Simulation summary

| Formula | Symmetry | System | Theory | Result |
|---|---|---|---|---|
| Sc2Hf3Ge4 | P21/c | (100) surface | r²SCAN | γ_surf 1.4 J m-2 |
| Y3IrGa3 intermetallic | #63 | wavelength: 633, thickness: 10 | r2SCAN, from the optical spectrum | Drude plasma energy ħω_p 2.44 eV |
| rock-salt MgSe | - | temperature: 300, mass of: Se, mass: 32.1 | Boltzmann equation in r2SCAN, with Se's mass set to 32.1 | Tr(κ_ph)/3 at T = 300 K from the phonon Boltzmann equation at the r2SCAN level, with one atomic species assigned a different mass 10.96 W/(m·K); largest eigenvalue of κ_lat (r2SCAN, phonon BTE, T = 300 K, one element's mass altered) 10.96 W/(m·K); lowest directional κ_L at 300 K (r2SCAN, phonon BTE, mass of one element altered) 10.96 W/(m·K); ratio of κ_ph along the most conductive direction to that along the least conductive at 300 K with one element assigned a different mass (Boltzmann transport, r²SCAN meta-GGA) 1.00; isotopically pure average lattice thermal conductivity at 300 K (r2SCAN, BTE, one element's mass changed) 11.45 W/(m·K); r²SCAN BTE mode-averaged phonon linewidth normalized by frequency at 300 K with mass substitution on one element 1.93 % |
| lanthanum indium telluride La3InTe6 | #58 | - | TASK | calculated TASK band gap indirectness (E_dir − E_g) 0.00 eV |